Cd4HgS4Te [Cm], (001)-plane biaxial strain: +0.8%; Stillinger-Weber (force field); strain energy Es: 1.112 meV atom⁻¹; direction-averaged in-plane stress σip (positive for tension): 0.853 GPa
Ga6AlN3As4 [Imm2], strained +2.25% in shear between [010] and [001]; MACE-MPA-0 (machine-learned potential); strain energy Es: 1.143 meV atom⁻¹; shear stress τ: 0.908 GPa
Pd20AgAu3 [I4/mmm], +2.4% [110] uniaxial strain, lateral dimensions fixed; EAM (force field); strain energy Es: 5.476 meV atom⁻¹; uniaxial stress σ (positive in tension): 4.666 GPa
Pb2CdSn2S5 [R-3m], +1% (0001) biaxial strain, out-of-plane dimension fixed; r²SCAN; strain energy Es: 1.918 meV atom⁻¹; direction-averaged in-plane stress σip (positive for tension): 1.353 GPa
C13H10N4O5 [C2], (010)-plane biaxial strain: -1.5%; r2SCAN+D3(BJ)-ATM; strain energy Es: 0.503 meV atom⁻¹; direction-averaged in-plane stress σip (positive for tension): -0.592 GPa
SiGeO4 [I-4], strained +1.8% in shear between [100] and [001]; PBEsol; strain energy Es: 0.347 meV atom⁻¹; shear stress τ: 0.385 GPa
Cu4Cd2SnSiS2Se6 [Cm], [001] axis strained uniaxially by +2%; SevenNet-l3i5 (machine-learned potential); strain energy Es: 1.472 meV atom⁻¹; uniaxial stress σ (positive in tension): 1.015 GPa
GaAlPAs [Pmm2], (100)-plane biaxial strain: +1.5%; PBEsol; strain energy Es: 4.606 meV atom⁻¹; direction-averaged in-plane stress σip (positive for tension): 2.423 GPa
Ag3HfF7 [Cm], +2.4% [100] uniaxial strain, lateral dimensions fixed; SevenNet-0 (machine-learned potential); strain energy Es: 1.358 meV atom⁻¹; uniaxial stress σ (positive in tension): 1.107 GPa
Cu2MnHfS4 [I-42m], +2% (010) biaxial strain, out-of-plane dimension fixed; PET-OMat-S (machine-learned potential); strain energy Es: 7.716 meV atom⁻¹; direction-averaged in-plane stress σip (positive for tension): 2.911 GPa
CuGaSnSe4 [I-4], -1% biaxial strain in the (001) plane; PBEsol; strain energy Es: 0.966 meV atom⁻¹; direction-averaged in-plane stress σip (positive for tension): -0.591 GPa
CrRu3 [Pm-3m], [001] axis strained uniaxially by +1.6%; PET-OMat-S (machine-learned potential); strain energy Es: 2.173 meV atom⁻¹; uniaxial stress σ (positive in tension): 3.386 GPa
Ca3Au2AgTl3 [P-62m], +3% (0001) biaxial strain, out-of-plane dimension fixed; MACE-MPA-0 (machine-learned potential); strain energy Es: 12.30 meV atom⁻¹; direction-averaged in-plane stress σip (positive for tension): 2.397 GPa
HfZrV6Ge4 [Amm2], (001)-plane biaxial strain: +1.2%; PBEsol; strain energy Es: 3.949 meV atom⁻¹; direction-averaged in-plane stress σip (positive for tension): 3.483 GPa
Zr2N2O [I4/mmm], +3% (100) biaxial strain, out-of-plane dimension fixed; PET-OMat-S (machine-learned potential); strain energy Es: 31.71 meV atom⁻¹; direction-averaged in-plane stress σip (positive for tension): 8.898 GPa
CrRu2Rh6 [C2/m], (001)-plane biaxial strain: -1.2%; SevenNet-0 (machine-learned potential); strain energy Es: 4.556 meV atom⁻¹; direction-averaged in-plane stress σip (positive for tension): -4.456 GPa
TaAs2 (tantalum diarsenide) [C2/m], strained +0.75% in shear between [010] and [001]; PET-OMat-S (machine-learned potential); strain energy Es: 0.298 meV atom⁻¹; shear stress τ: 0.672 GPa
SrRu2O6 [P-31m], (11-20)-plane biaxial strain: +0.75%; N12; strain energy Es: 0.514 meV atom⁻¹; direction-averaged in-plane stress σip (positive for tension): 0.967 GPa
Hg7O3Cl2 [Pbcm], +2% biaxial strain in the (001) plane, other dimensions held; r²SCAN; strain energy Es: 6.360 meV atom⁻¹; direction-averaged in-plane stress σip (positive for tension): 2.131 GPa
LaFe4Al8 [I4/mmm], (001)-plane biaxial strain: -0.75%; SevenNet-l3i5 (machine-learned potential); strain energy Es: 1.242 meV atom⁻¹; direction-averaged in-plane stress σip (positive for tension): -1.714 GPa
Al6C3N2 [R-3m], [1-100] axis strained uniaxially by -1%; MACE-MPA-0 (machine-learned potential); strain energy Es: 0.977 meV atom⁻¹; uniaxial stress σ (positive in tension): -2.714 GPa
BaSnBi2 [Cmcm], (100)-plane biaxial strain: +3%; MACE-MPA-0 (machine-learned potential); strain energy Es: 5.054 meV atom⁻¹; direction-averaged in-plane stress σip (positive for tension): 0.739 GPa
Ru5RhPt2 [P3m1], [11-20] axis strained uniaxially by +2.25%; PET-OMAD-S (machine-learned potential); strain energy Es: 8.366 meV atom⁻¹; uniaxial stress σ (positive in tension): 8.298 GPa
Pt3CuNiAl3 [I4mm], (100)-plane biaxial strain: -2%; EAM (force field); strain energy Es: 9.025 meV atom⁻¹; direction-averaged in-plane stress σip (positive for tension): -5.063 GPa
In2GaAlSb2As2 [Cm], [001] axis strained uniaxially by -0.8%; PBEsol; strain energy Es: 0.434 meV atom⁻¹; uniaxial stress σ (positive in tension): -0.579 GPa
Hg3WN4 [I-42m], +2% [001] uniaxial strain, lateral dimensions fixed; r²SCAN; strain energy Es: 2.577 meV atom⁻¹; uniaxial stress σ (positive in tension): 2.825 GPa
Hg4Zn3Se2Te5 [R3m], +3% shear strain between [1-100] and [0001]; PBEsol; strain energy Es: 1.317 meV atom⁻¹; shear stress τ: 0.472 GPa
Ga4Al3P3Sb4 [R3m], -1.6% biaxial strain in the (0001) plane; PBEsol; strain energy Es: 5.737 meV atom⁻¹; direction-averaged in-plane stress σip (positive for tension): -2.280 GPa
In3Ga4P4As3 [R3m], -4.5% (0001) biaxial strain, out-of-plane dimension fixed; r²SCAN; strain energy Es: 58.51 meV atom⁻¹; direction-averaged in-plane stress σip (positive for tension): -9.617 GPa
Ag2SnSSe2 [Cmc21], +1.12% shear strain between [010] and [100]; r²SCAN; strain energy Es: 0.118 meV atom⁻¹; shear stress τ: 0.127 GPa
BaAl2O4 [P6322], +2.4% biaxial strain in the (0001) plane, other dimensions held; rigid-ion Morse (force field); strain energy Es: 9.614 meV atom⁻¹; direction-averaged in-plane stress σip (positive for tension): 4.094 GPa
Mn2CoAl [F-43m], (110)-plane biaxial strain: -1.5%; MACE-MPA-0 (machine-learned potential); strain energy Es: 4.900 meV atom⁻¹; direction-averaged in-plane stress σip (positive for tension): -4.613 GPa